DFT results

slab model of the monoclinic HfO$_2$ (110) surface (P21/c, free-standing, 3 cation layers), pristine surface by HSE06 on r2SCAN+rVV10 geometries (remark: not checked against measurements; it may have no barrier to the lower form; only metastable; the k-mesh can miss a band edge) → bulk-referenced EA on the higher-vacuum-level side of the slab 1.14 eV, electron affinity (EA) based on the bulk conduction band edge, on the side where the vacuum level is lower 1.02 eV
slab model of the monoclinic Hf$_{0.5}$Zr$_{0.5}$O$_2$ ($\bar{1}$11) surface (P21/c, free-standing, 10 cation layers), alternating Hf and Zr planes, bare surfaces by one-shot HSE06 on r2SCAN+rVV10 orbitals and geometries (remark: not checked against measurements; the k-mesh can miss a band edge) → bulk-referenced EA on the higher-vacuum-level side of the slab 2.53 eV, electron affinity (EA) based on the bulk conduction band edge, on the side where the vacuum level is lower 2.48 eV
free-standing α-PbO$_2$-type (Pbcn) TiO$_2$(001) slab with 5 cation layers, Miller indices referred to a 4.5 × 5.5 × 4.9 Å cell, clean surface by r2SCAN+rVV10 (remark: not checked against measurements; the k-mesh can miss a band edge) → depth of the bulk conduction band minimum below the mean vacuum level of the two faces 4.28 eV
a free-standing (011) film of 8 cation layers cut from monoclinic (P21/c) ZrO2, bare by HSE06 on r2SCAN+rVV10 geometries (remark: not checked against measurements; the k-mesh can miss a band edge) → depth of the bulk conduction band minimum below the mean vacuum level of the two faces 1.72 eV
unsupported (110) nanosheet of 10 cation layers taken from cubic rock-salt AlN (Fm-3m), pristine surface by r2SCAN+rVV10 (remark: not checked against measurements; the k-mesh can miss a band edge) → depth of the bulk conduction band minimum below the mean vacuum level of the two faces -0.04 eV
a free-standing (01-12) film of 6 cation layers cut from α (corundum, R-3c) Ga2O3, indexed on a 5.0 × 5.0 × 13.4 Å cell, bare by one-shot HSE06 on r2SCAN+rVV10 orbitals and geometries (remark: not checked against measurements; the k-mesh can miss a band edge) → depth of the bulk conduction band minimum below the mean vacuum level of the two faces 3.45 eV
free-standing fluorite (Fm-3m) CeO$_2$(100) slab with 6 cation layers, after adsorption of 4 H$_2$O per 29 Å² on each of the two surfaces by one-shot HSE06 on r2SCAN+rVV10 orbitals and geometries (remark: not checked against measurements; some molecules are loosely bound and turn easily; sensitive to the arrangement of H; one-shot gaps come out too wide in this compound; the k-mesh can miss a band edge) → depth of the bulk conduction band minimum below the mean vacuum level of the two faces 3.40 eV